formula	space group	functional	result
Sc5Ge2Sb2	Cmce	r²SCAN	maximum ρλ over the transport axes 45.0 ×10⁻¹⁶ Ω m²; spin polarisation of the current 22 %
HgV2Te4	C2/m	r2SCAN+rVV10	maximum ρλ over the transport axes 112 ×10⁻¹⁶ Ω m²
Ir2TbB2	Fddd	r²SCAN	maximum ρλ over the transport axes 20.5 ×10⁻¹⁶ Ω m²
Ni3Y2	Immm	r²SCAN	maximum ρλ over the transport axes 17.2 ×10⁻¹⁶ Ω m²; spin polarisation of the current 9 %
Y2CP	P1	r²SCAN	maximum ρλ over the transport axes 297 ×10⁻¹⁶ Ω m²
Pd12NbMg3	P4/mmm	r²SCAN	maximum ρλ over the transport axes 18.0 ×10⁻¹⁶ Ω m²
RhCuIn2	P4/mmm	r²SCAN	maximum ρλ over the transport axes 14.7 ×10⁻¹⁶ Ω m²
ScCr4Al8	I4/mmm	r²SCAN	maximum ρλ over the transport axes 59.9 ×10⁻¹⁶ Ω m²
Sc4LaTe6	Cmcm	r2SCAN+rVV10	maximum ρλ over the transport axes 199 ×10⁻¹⁶ Ω m²
Mg4SnSb	P4/mmm	r²SCAN	maximum ρλ over the transport axes 18.1 ×10⁻¹⁶ Ω m²
Ga2Zn2Ce	I4/mmm	r²SCAN	maximum ρλ over the transport axes 17.5 ×10⁻¹⁶ Ω m²
Ni12TaTi3	P4/mmm	r²SCAN	maximum ρλ over the transport axes 26.2 ×10⁻¹⁶ Ω m²